the reaction Nb(CH₃)₃Cl₂(g) + Si₂H₆(g) → Nb(SiH₃)(CH₃)₂Cl₂(g) + SiH₃CH₃(g) was studied in PBE0-D3(BJ)//ωB97X-D3(BJ) (remark: not checked against measurements), where its activation enthalpy ΔH‡ at 298 K for the singlet pathway from isolated reactants equals 108.7 kJ mol⁻¹.
Within HISS, the Be_Ga–Ca_Ga complex in GaN (spin magnetic moments of 0 and 1 μB in charge states 0 and -1, respectively) (remark: this method missed its lab check) is found to have a (1-/0) level relative to the valence band maximum of 1.06 eV and a (1-/0) level's depth below the conduction band minimum of 3.00 eV.
the gas-phase reaction of CpMo(CO)2(allyl) with GeH₄ to give CpMo(CO)2H and GeH₃CH₂CHCH₂ was studied in PBE0-D3(BJ)//ωB97X-D3(BJ) (remark: not checked against measurements), where its enthalpy of reaction at 298 K equals 164.1 kJ mol⁻¹.
IrF₆(a) → IrF₅(a) + F(a) on the Ir(211) surface with a preadsorbed aluminum density of 3.7 atoms/nm² (slab cell with a surface area of 1.09 nm²) was studied in rev-vdW-DF2 (remark: the surface itself rearranges), where its iridium-fluorine distance in the activated complex (bond being broken) equals 2.21 angstrom, its magnitude of the imaginary frequency at the transition state in the rigid-slab approximation equals 35 1/cm, its net adsorbate charge at the transition state from Bader analysis equals -2.49 e and its ΔZPE‡ (forward) equals -0.01 eV.
Within r2SCAN, R3m-structured InGaZnO₄ with 7.7×10²⁰ S atoms per cubic centimeter in place of 1.56% of its O atoms (crystal with Ga and Zn in separate layers, periodic array of neutral dopants, site beside 1 Ga and 3 Zn, at the undoped r2SCAN lattice, site symmetry 3m) (remark: not checked against measurements; another form is close in energy, and other methods may prefer it) is found to have a c-axis lattice strain upon cell relaxation of 0.537 %, a lattice strain ε⊥c for an unconstrained cell of 0.176 %, a linear lattice dilation per unit dopant density of 3.87 Å3 and a theoretical ΔEg from dopant-induced strain only of -0.040 eV.
Within r2SCAN+rVV10, the etch step (*Ge)GeF3 + HCl(g) → *GeH + GeClF3(g) (HCl breaking the last Ge-Ge back bond; once the site has reacted with 2 F2) on Ge(100)-(2×1), with one F on each dimer atom (1.28 nm² cell) (remark: may include the relief of strain in an etched pit; other bonds change too) is found to have a zero-point correction ΔE_ZPE to the energy of reaction from isolated reactants to isolated products of 0.00 eV.
Within r2SCAN on HSE06 geometries, interstitial Ir in monoclinic HfO2 (P21/c) (charge 0, spin 1/2, about C1 symmetry, nucleus: O with 1 Ir at 2.08 Å and 3 Hf at 2.14 to 2.16 Å, 2.08 Å from the atom with the most spin) (remark: this charge is never the stable one; in a test radical the isotropic part was over 25% off the all-electron value) is found to have an isotropic part of the ¹⁷O hyperfine tensor of -5.64 MHz and an electron–nuclear dipolar coupling constant T for ¹⁷O (A∥ = A_iso + 2T) of -2.45 MHz.
The Co_Si defect in RuSi (Pm3̄m) (element-rich limits at μi = μi(pure element) or where a vacancy formation energy reaches zero, other compounds neglected) was studied in r2SCAN (remark: not checked against measurements; a structure wasn't relaxed in its final electronic state; may not be converged with the cell's size), where its heat of solution of bulk cobalt at the Ru-rich limit equals 0.58 eV and its heat of solution of bulk cobalt at the Si-rich limit equals 0.85 eV.